First-principles data

compound; symmetry; system; functional; net magnetic moment [μB/atom]
LaCrF6(001) surface; Fm-3m, No. 225; 4.2 Å film; TASK; 0.38
CrPdAs; Pnma, No. 62; -; PBEsol+SOC; 1.00